DFT results

When the (100) surface of Li2Mg (space group Cmcm) (12.2 Å film) is calculated with r²SCAN, the density of states N(E) averaged over approximately EF ± 0.4 eV is 0.512 states/eV per atom. When cubic Ta₂VOs (space group Fm3̄m, cubic) is calculated with PW91, the density of states N(E) averaged over approximately EF ± 0.4 eV is 0.666 states/eV per atom. We ran revPBE on NbMoN2 (space group P-6m2) and found that its density of states N(E) averaged over approximately EF ± 0.4 eV is 0.403 states/eV per atom. We ran r²SCAN+rVV10 on ZrTiSi4 (space group Pm) and found that its density of states N(E) averaged over approximately EF ± 0.4 eV is 0.242 states/eV per atom. When the point defect Al_Si (next to 2 Mo, 4 Pt and 2 Si) in orthorhombic MoPt₂Si₃ (space group Pmc2₁, orthorhombic) (1 in 12) is calculated with PBEsol, the density of states N(E) averaged over approximately EF ± 0.4 eV is 0.206 states/eV per atom. We ran PBEsol on the point defect W_Zr (site 2 of 2) in monoclinic HfZr₂TiN₄ (space group P2/m, monoclinic) (1 in 8) and found that its density of states N(E) averaged over approximately EF ± 0.4 eV is 0.354 states/eV per atom. When Al substituting for Sn (site 4 of 4) in Sn4S5Te3 (space group Cm) (25% Al) is calculated with revPBE+D3(BJ)+SOC, the density of states N(E) averaged over approximately EF ± 0.4 eV is 0.289 states/eV per atom. We ran r²SCAN on AuCuAl4 (space group Cmme) and found that its density of states N(E) averaged over approximately EF ± 0.4 eV is 0.309 states/eV per atom.